Calculated properties

| compound | case | method | remark | result |
|---|---|---|---|---|
| bare amorphous HfO2 | recoil ejection of Hf from the surface, kick along the outward normal to the Hf atom, which has 5 Hf-O bonds to the surface and lies 1.85 Å below the highest atom, 1.19 nm² cell at 0 K, one trajectory after a recoil of 19.41 eV | r²SCAN molecular dynamics | may be off, as the trajectory didn't conserve energy well; a learned potential made the glass | ΔE_pot(t = 136.15 fs) 13.26 eV; ΔE_pot(t = 196.42 fs) 13.14 eV; ΔE_pot(t = 253.88 fs) 13.46 eV |
| heavily Se-doped In2O3 (Ia-3) with 2.08% substitution on the O sublattice (9.5×10²⁰ cm⁻³) | without spin-orbit coupling, periodic arrangement of neutral dopant atoms, undoped bulk r2SCAN cell dimensions | LAK on r²SCAN geometries | not checked against measurements | doping-induced valence band edge shift (aligned at the host cores) -0.023 eV; valence-band-edge spectral weight after doping 91 %; Se contribution to the valence band maximum 0.6 %; shift of the conduction band minimum on doping, referenced to the host atomic cores 0.094 eV; spectral weight retained by the conduction band edge 97 %; proportion of the CBM wavefunction residing on Se 1.2 % |